DFT results

According to HSE06 ΔSCF on r²SCAN geometries, sulfur replacing nitrogen neighboring a vacant nitrogen site (S_N–Vac_N) in wurtzite aluminum nitride (charge -2, atom: Al with 2 N at 2.07 to 2.11 Å, 1 S at 2.34 Å and 3 Al at 2.38 to 2.66 Å, 1.4 Å from the defect) (remark: such values missed their lab check, which had only other elements) has a core-level Al 2p binding-energy shift (relative to the perfect crystal) of -2.73 eV.
At the PBEsol ΔSCF on HSE06 geometries level, an Al atom (bonded to 5 O at 1.73 to 2.01 Å; 3.6 Å from the defect's centre; 2.1 Å into the amorphous Al2O3 from the interface) at an O vacancy with added S (charge +6; 1.1 Å into the amorphous In3GaZn2O8 from the interface) in a stack of non-crystalline Al2O3 layer over a non-crystalline In3GaZn2O8 underlayer (remark: atoms' shifts narrowly missed their lab check; one small model of the interface; includes a wider rearrangement of the stack; an unsure alignment; atoms move off their sites; the passivant doesn't stay bonded at the defect; the frozen core made Al's shifts 12% off in test molecules) shows a core-level Al 2p binding-energy shift (relative to the mean line inside the amorphous Al2O3 without the defect) of 2.05 eV, an initial-state part of the Al 2p shift (relative to the mean line inside the amorphous Al2O3 without the defect) of 2.05 eV and a final-state (screening) part of the Al 2p shift (relative to the mean line inside the amorphous Al2O3 without the defect) of 0.00 eV.
According to r²SCAN ΔSCF on HSE06 geometries, an Al atom (bonded to 3 N at 1.85 to 1.89 Å; 2.0 Å from the defect's centre; 5.8 Å into the Al0.25Ga0.75N from the interface at the metal face (0001) of Al0.25Ga0.75N) at an N vacancy (charge +1; 5.8 Å into the Al0.25Ga0.75N from the interface at the N face (000-1) of Al0.25Ga0.75N) in a stack of Si3N4 on the polar faces of Al0.25Ga0.75N (remark: atoms' shifts narrowly missed their lab check; one small model of the interface; the frozen core made Al's shifts 12% off in test molecules) has a core-level Al 2p binding-energy shift (relative to the mean line inside the Al0.25Ga0.75N without the defect) of 0.54 eV.
At the r²SCAN ΔSCF level, aluminum replacing zirconium neighboring tantalum replacing hafnium (Al_Zr–Ta_Hf) in HZO [Pc, no. 7] (polar orthorhombic phase, Hf and Zr in alternate (001) planes, charge -2, atom: Al with 6 O at 1.90 to 2.03 Å, part of the defect) (remark: such values missed their lab check, which had only other elements) shows a core-level Al 2p binding-energy shift (relative to Al on Hf's site at charge -1) of -0.24 eV, an initial-state part of the Al 2p shift (relative to Al on Hf's site at charge -1) of -0.19 eV and a final-state (screening) part of the Al 2p shift (relative to Al on Hf's site at charge -1) of -0.05 eV.
According to PBEsol ΔSCF on r²SCAN geometries, aluminum replacing hafnium neighboring zirconium replacing hafnium (Al_Hf–Zr_Hf) in baddeleyite-type hafnium oxide (charge -1, atom: Al with 6 O at 1.85 to 2.11 Å, part of the defect) (remark: such values missed their lab check, which had only other elements) has a core-level Al 2p binding-energy shift (relative to Al on Hf's site at charge -1) of 0.01 eV.
According to HSE06 ΔSCF on r²SCAN geometries, aluminum replacing yttrium neighboring hafnium replacing yttrium (Al_Y–Hf_Y) in cubic yttrium oxide (charge -1, on the Y site with 6 O at 2.25 to 2.33 Å and the Y site with 6 O at 2.28 Å, atom: Al with 2 O at 1.77 to 1.79 Å, part of the defect) (remark: such values missed their lab check, which had only other elements) has a core-level Al 2p binding-energy shift (relative to Al on Y's site at charge 0) of -1.28 eV.
At the PBEsol ΔSCF on r²SCAN geometries level, an Al atom (bonded to 5 O at 1.90 to 1.97 Å and 1 F at 1.91 Å; bonded to the added F; 4.0 Å into the amorphous Al2O3 from the electrode's outer plane) at F on O's site (2.1 Å into the amorphous Al2O3 from the electrode's outer plane) in a stack of amorphous Al2O3 between TaN(001) electrodes with 4.8 more O per nm² (remark: atoms' shifts narrowly missed their lab check; one small model of the interface; the stack has a lower, rebuilt form; the frozen core made Al's shifts 12% off in test molecules) shows a core-level Al 2p binding-energy shift (relative to the same atom without the defect) of 0.47 eV, an initial-state part of the Al 2p shift (relative to the same atom without the defect) of 0.31 eV and a final-state (screening) part of the Al 2p shift (relative to the same atom without the defect) of 0.16 eV.
At the HSE06 ΔSCF level, an Al atom (bonded to 1 H at 1.68 Å and 4 O at 1.78 to 1.96 Å; bonded to the added H; 1.6 Å into the amorphous Al2O3 from the interface) at interstitial H (charge -1; 2.2 Å into the amorphous Al2O3 from the interface) in a stack of non-crystalline Al2O3 layer over a non-crystalline SiO2 underlayer (remark: atoms' shifts narrowly missed their lab check; one small model of the interface; includes a wider rearrangement of the stack; the frozen core made Al's shifts 12% off in test molecules) shows a core-level Al 2p binding-energy shift (relative to the mean line inside the amorphous Al2O3 without the defect) of -0.18 eV.
According to PBEsol ΔSCF on HSE06 geometries, an Al atom (bonded to 4 O at 1.77 to 1.90 Å and 1 F at 1.96 Å; bonded to the added F; 1.8 Å into the amorphous Al2O3 from the interface at the Ga face (0001) of Al0.25Ga0.75N) at a Ga dangling bond (backed by three N) with added F (charge 0; 0.2 Å into the Al0.25Ga0.75N from the interface at the Ga face (0001) of Al0.25Ga0.75N) in a stack of Al2O3-covered Al0.25Ga0.75N(0001) (remark: atoms' shifts narrowly missed their lab check; one small model of the interface; the glass has partly ordered; the frozen core made Al's shifts 12% off in test molecules) has a core-level Al 2p binding-energy shift (relative to the same atom without the defect) of 0.02 eV, an initial-state part of the Al 2p shift (relative to the same atom without the defect) of -0.02 eV and a final-state (screening) part of the Al 2p shift (relative to the same atom without the defect) of 0.04 eV.
At the r²SCAN ΔSCF on HSE06 geometries level, an Al atom (bonded to 4 O at 1.69 to 1.97 Å; 2.8 Å from the defect's centre; 3.4 Å into the amorphous Al2O3 from the interface) at an O vacancy (charge +2; 0.8 Å into the amorphous Al2O3 from the interface) in a stack of cation-terminated In0.5Ga0.5As(001)/Al2O3 heterostructure (remark: atoms' shifts narrowly missed their lab check; one small model of the interface; the alloy is an ordered stand-in; atoms move off their sites; the frozen core made Al's shifts 12% off in test molecules) shows a core-level Al 2p binding-energy shift (relative to the same atom without the defect) of 0.99 eV.
According to HSE06 ΔSCF, an added Al atom (bonded to 4 O at 1.77 to 1.85 Å; 2.1 Å into the amorphous InGa3Zn2O8 from the interface) at Al on Ga's site (charge 0; 2.1 Å into the amorphous InGa3Zn2O8 from the interface) in a stack of non-crystalline Al2O3 layer over a non-crystalline InGa3Zn2O8 underlayer (remark: atoms' shifts narrowly missed their lab check; one small model of the interface; the frozen core made Al's shifts 12% off in test molecules; includes this model's interface dipole) has a core-level Al 2p binding-energy shift (relative to the mean line inside the amorphous Al2O3 without the defect) of 0.24 eV.
According to r²SCAN ΔSCF on HSE06 geometries, an Al atom (bonded to 1 H at 1.64 Å and 3 O at 1.74 to 1.78 Å; bonded to the added H; 0.2 Å into the amorphous Al2O3 from the interface) at an O vacancy with added H (charge -1; 0.3 Å into the amorphous HfO2 from the interface) in a stack of non-crystalline HfO2 layer over a non-crystalline Al2O3 underlayer (remark: atoms' shifts narrowly missed their lab check; one small model of the interface; includes a wider rearrangement of the stack; the frozen core made Al's shifts 12% off in test molecules) has a core-level Al 2p binding-energy shift (relative to the mean line inside the amorphous Al2O3 without the defect) of -0.42 eV.
According to HSE06 ΔSCF on r²SCAN geometries, a vacant arsenic site neighboring an interstitial hydrogen atom (Vac_As–H_i) in zinc-blende aluminum arsenide [F-43m, no. 216] (charge +2, atom: Al with 1 H at 1.66 Å and 3 As at 2.46 to 2.47 Å, 1.7 Å from the defect) (remark: such values missed their lab check, which had only other elements; one k-point can split like atoms by about 0.3 eV) has a core-level Al 2p binding-energy shift (relative to the perfect crystal) of 0.47 eV.
At the PBEsol ΔSCF on r²SCAN geometries level, aluminum replacing titanium neighboring an interstitial hydrogen atom (Al_Ti–H_i) in rutile titanium dioxide (charge 0, atom: Al with 6 O at 1.87 to 1.96 Å, part of the defect) (remark: such values missed their lab check, which had only other elements) shows a core-level Al 2p binding-energy shift (relative to Al on Ti's site at charge -1) of 0.04 eV.
According to r²SCAN ΔSCF, an Al atom (bonded to 6 O at 1.85 to 2.09 Å; 3.0 Å into the amorphous Al2O3 from the electrode's outer plane) in a stack of amorphous Al2O3 between Mo(110) electrodes (remark: atoms' shifts narrowly missed their lab check; one small model of the interface; the stack has a lower, rebuilt form; the shift's zero is unsure by a few tenths of an eV; the frozen core made Al's shifts 12% off in test molecules) has a core-level Al 2p binding-energy shift (relative to the mean line 3 to 5.5 Å from the metal in the amorphous Al2O3) of -0.26 eV.
According to PBEsol ΔSCF on r²SCAN geometries, aluminum replacing gallium neighboring aluminum replacing gallium (Al_Ga–Al_Ga) in wurtzite gallium nitride [P63mc, no. 186] (charge 0, atom: Al with 4 N at 1.89 to 1.90 Å, part of the defect) (remark: such values missed their lab check, which had only other elements) has a core-level Al 2p binding-energy shift (relative to Al on Ga's site at charge 0) of 0.03 eV.